Calculated properties

At the HSE06 on r2SCAN geometries level, an O atom (neighbours Ga at 1.96 Å (which has 5 O), In at 2.08 Å (5 O), In at 2.14 Å (4 O); 3.33 Å from the defect) at an O vacancy holding one H (charge 0; as H on metal; the missing O was bonded to 2 In and 1 Ga; nearest metals Ga at 2.0 Å, In at 2.3 Å, In at 2.9 Å, Ga at 3.0 Å and In at 3.5 Å) in InGaZnO4 (amorphous, low density, 5.24 g/cm³) (remark: a learned potential made the glass; it may ionize in a larger cell; this form is never the stable one in HSE06) shows a local s spin magnetization inside the PAW sphere of 0.006 electrons and a n_p↑ − n_p↓ within the atomic PAW sphere of 0.060 electrons. According to DFT-r2SCAN, an H atom (neighbours Zn at 1.64 Å (which has 2 O), Zn at 1.82 Å (3 O); nearest O at 2.62 and 2.69 Å) at an O vacancy holding one H (charge 0; as H on metal; the missing O was bonded to 4 Zn; nearest metals Zn at 1.5 Å, Zn at 1.6 Å, Zn at 1.8 Å, Zn at 2.4 Å and Zn at 3.5 Å) in amorphous Ga-Zn-O with Ga:Zn = 1:2 (remark: a learned potential made the glass; this form is never the stable one in HSE06) has a local s spin magnetization inside the PAW sphere of 0.073 electrons.